DFT results

Within PBEsol, Ba4Li3AgSb4 [Imm2] is found to have a softest optical mode frequency at q = 0 (negative if unstable) of 55.40 cm-1. L12 TiPd₃ (uniaxially strained by +3% along [111]) was studied in HSE06, where its softest optical mode frequency at q = 0 (negative if unstable) equals 93.33 cm-1. α-titanium (+1% isotropic strain within the (10-10) plane) was studied in PBEsol+DMFT, where its highest long-lived on-site d-electron moment in the paramagnetic (PM) phase equals 0.140 Bohr magnetons, its max. d-shell μ_inst equals 1.678 Bohr magnetons and its quasiparticle mass enhancement 1/Z equals 1.208. Within r2SCAN, ScAuC2 [Amm2] is found to have a DOS near EF (about ±0.2 eV) of 0.370 states/eV per atom, a mean Fermi velocity ⟨vF⟩ of 4.504 10⁵ m/s, an isotropically averaged Drude plasma energy of 4.043 eV and a ρ × λ (directional average) of 16.59 10⁻¹⁶ Ω m². Within PBEsol, Ga₂AlNP₂ [I-4m2] is found to have a bulk modulus B0 of 106 GPa. Mo3S3Se2Te [P3m1] was studied in GFN1-xTB (tight binding) (remark: doubtful: it relaxed to a cell whose proportions differ from the given one's by over 8%), where its bulk modulus B0 equals 55 GPa. Within TASK, LaBN₂ [R-3m] is found to have a hole conductivity effective mass (directional harmonic mean) of 0.862 m_e. Na2BaSrSb2 [P-4m2] was studied in r2SCAN, where its static dielectric constant κ equals 9.8.